Computed values

Pb2CdO2I2 (#12); r2SCAN+rVV10; heat of formation: -1.22 eV atom⁻¹
Zn4Pb2Se4TeS (Cm); HSE06 hybrid DFT; heat of formation: -0.64 eV atom⁻¹
Y4Cu4O4SSe3 (P4mm); optB86b-vdW (remark: doubtful: it includes the strain energy of another functional's geometry); heat of formation: -2.13 eV atom⁻¹
Ni2CuSi (#139); vdW-DF-cx (remark: doubtful: it includes the strain energy of another functional's geometry); heat of formation: -0.36 eV atom⁻¹
MgPbZnSe3 (#156); DFT (PBEsol); heat of formation: -0.67 eV atom⁻¹
TaMo2N (#12); RPA@r2SCAN; heat of formation: -0.37 eV atom⁻¹
CaMgSe2 (#160); DFT (PBEsol); heat of formation: -1.57 eV atom⁻¹
TaNbMoPd (#216); HSE06 hybrid DFT (remark: doubtful: it includes the strain energy of another functional's geometry); heat of formation: -0.12 eV atom⁻¹
iron thiogallate (FeGa2S4) (#111); SCAN+rVV10 (remark: not the ground state); heat of formation: -0.77 eV atom⁻¹
Cs2NaGaBr6 (#225); TM; heat of formation: -1.60 eV atom⁻¹
C4F12P2 (#2); rVV10; heat of formation: -1.44 eV atom⁻¹
VTa2NbC4 (#47); PET-OMAD-S (machine-learned potential); heat of formation: -0.60 eV atom⁻¹